DFT results

Crystal & Space group & System & Functional & DOS within ~0.2 eV of E$_{F}$ [states/eV per atom] \\
\hline
monoclinic Sn$_{5}$Te$_{6}$ & C2/m, No. 12 & (110) surface plane, film 18.6 angstroms in thickness & HSE06 hybrid DFT & 0.444 \\
ScNiAlN & P4/nmm & - & r2SCAN meta-GGA & 0.379 \\